DFT results

r2SCAN shifted to the HSE06 gap run on NpYb6O12 in R-3 finished: refractive index at 589 nm (across c) = 2.09, refractive index at 589 nm (along c) = 2.03
HSE run on Rb3KO8 in I-42m finished: sizes of the largest moments within atomic spheres (O) = 0.32 μB
r2SCAN+rVV10 run on Cs2CeBr2Cl4 in I4/mmm finished: mean Bader charge (Cs) = 0.87 e, mean Bader charge (Ce) = 2.13 e, mean Bader charge (Br) = -0.61 e, mean Bader charge (Cl) = -0.66 e
r²SCAN run on Y3ZrP4 in Cmmm finished: states at the Fermi level per eV per atom of its element (Y 4d) = 0.22, states at the Fermi level per eV per atom of its element (Zr 4d) = 0.55, states at the Fermi level per eV per atom of its element (P 3p) = 0.082
r2SCAN shifted to the HSE06 gap run on PtNa2Cl2F4 in C2/m finished: onset of direct absorption at 1 per μm = 3.79 eV, computed onset above band gap = 0.10 eV, onset of direct absorption at 10 per μm = 4.11 eV, direct absorption at 589 nm = 0.00 per μm, efficiency of an ideal solar cell 0.5 μm thick by direct absorption = 0.3 %
r²SCAN run on NiSc2GeSi in C2/m finished: site moments (Ni) = 0.04 μB
r2SCAN+U run on Mg30CoFeO32 in P4/mmm finished: magnetisation = 0.020 T
r²SCAN run on Ga2Ir2NiFeTi2 in P-4m2 finished: states at Fermi level with spin-orbit coupling = 0.45 per eV per atom
r²SCAN run on K2ThF7 in C2/c finished: net spin moment (with spin-orbit coupling) = 1.00 μB per formula unit
r2SCAN+rVV10 run on C7H7N5O3 in P-1 finished: electrons per atom (filled shells, N 2p) = 3.6, band centre from the valence band top (filled shells, N 2p) = -5.37 eV
r²SCAN run on Ni2NpGe2 in I4/mmm finished: density = 10.3 g/cm³
r²SCAN run on SrCuPuS3 in Cmcm finished: energy above hull = 0.0 meV/atom, cohesive energy = 4.79 eV/atom, density = 6.01 g/cm³, formation energy with spin-orbit coupling = -1.810 eV/atom
r²SCAN run on Zn2RaO3 in I4/mmm finished: mean Bader charge (Ra) = 1.58 e, mean Bader charge (Zn) = 1.26 e, mean Bader charge (O) = -1.37 e
r2SCAN+U run on PuThBa2O6 in C2/m finished: mean Bader basin volume (Ba) = 24.5 Å³, mean Bader basin volume (Th) = 17.8 Å³, mean Bader basin volume (Pu) = 16.0 Å³, mean Bader basin volume (O) = 15.5 Å³
r²SCAN run on LaMn2PN in Cmcm finished: resistivity times mean free path along worst axis = 84.9 ×10⁻¹⁶ Ω m²
r2SCAN+rVV10 run on UFeKSe3 in Cmcm finished: spin polarisation of current = -100 %
r2SCAN+rVV10 run on RbAs4O6I in P6/mmm finished: mean Bader basin volume (Rb) = 25.7 Å³, mean Bader basin volume (As) = 15.6 Å³, mean Bader basin volume (O) = 15.3 Å³, mean Bader basin volume (I) = 42.5 Å³
r²SCAN run on SrGeSeO6 in P-31c finished: hole mass (in the ab plane) = 8.6 m_e, hole mass (along c) = 9.2 m_e
HSE run on BaMnS2O8 in P321 finished: computed band gap = 6.41 eV
r²SCAN run on CuNa2P2O7 in C2/c finished: bulk modulus = 48 GPa
r²SCAN run on PtPd4Ba2Sb3 in P-4m2 finished: reflectance (450 nm) = 33 %, reflectance (550 nm) = 50 %, reflectance (633 nm) = 47 %, reflectance (650 nm) = 47 %
r²SCAN run on Sc4SbPTe2 in P2/m finished: wavelength (dip in reflectance) = 500 nm, reflectance (dip in reflectance) = 32 %
r²SCAN run on lead zirconate in I4/mcm finished: density = 8.14 g/cm³ [measured: PbZrO3 (Pbam): density 8.3 g/cm³]
HSE run on LiBaAcO3 in Cmcm finished: computed band gap = 4.29 eV
r2SCAN+rVV10 run on GaInZnTe2Se2 in P1 finished: bulk modulus = 37 GPa
r2SCAN+rVV10 run on La6NiAs2 in P-62m finished: states at the Fermi level = 0.95 per eV per atom
r2SCAN+rVV10 run on C2H12BI3N2 in P21/m finished: elastic constant (C46) = 1.3 GPa
r2SCAN + SOC run on Ca2LiSiN3 in P21/c finished: valence spin splitting = 0.00 meV, valence spin splitting coefficient α = 0.00 eV Å, conduction spin splitting = 0.00 meV, conduction spin splitting coefficient α = 0.00 eV Å
r2SCAN+rVV10 run on BiIn3 in P4/mmm finished: electrons per atom (filled shells, In 5s) = 1.4, band centre from the Fermi level (filled shells, In 5s) = -4.30 eV, electrons per atom (filled shells, In 5p) = 1.6, electrons per atom (filled shells, Bi 6s) = 1.8, band centre from the Fermi level (filled shells, Bi 6s) = -10.52 eV, electrons per atom (filled shells, Bi 6p) = 3.0
r2SCAN+rVV10 run on Bi5In in Cmmm finished: reflectance (450 nm) = 74 %, reflectance (550 nm) = 76 %, reflectance (633 nm) = 79 %, reflectance (650 nm) = 79 %
r²SCAN run on barium hexafluoroplatinate in R-3m finished: electron density of states mass = 8.7 m_e, effective density of conduction states at 300 K = 6.5e+20 per cm³, distance to the next conduction band = 0.00 eV, hole mass = 9.8 m_e, hole density of states mass = 18 m_e, effective density of valence states at 300 K = 1.9e+21 per cm³
r2SCAN+U run on CoLi3O3 in P-1 finished: mean Bader basin volume (Li) = 3.0 Å³, mean Bader basin volume (Co) = 10.0 Å³, mean Bader basin volume (O) = 16.2 Å³